First-principles data

PBEsol gives interstitial O at the basal ⟨a⟩ edge dislocation in Ru (P63/mmc) (Burgers vector 1/3⟨11-20⟩, line along ⟨1-100⟩, glide plane (0001), one defect per 9.3 Å of line) (remark: the same calculation in r2SCAN missed its lab check in other metals) a defect–dislocation interaction energy, with attraction counted as positive of 2.64 eV. dielectric-dependent r2SCAN hybrid on r2SCAN geometries predicts that Si-site Sn at a perfect (undissociated) screw dislocation in Si (Fd3̄m) (Burgers vector 1/2⟨110⟩, line along ⟨110⟩, core structure: glide set, reconstructed with a double period, one defect per 15.4 Å of line) (remark: the same calculation in r2SCAN missed its lab check) has a dislocation binding energy of the defect with charge 0, positive if attractive of 0.31 eV.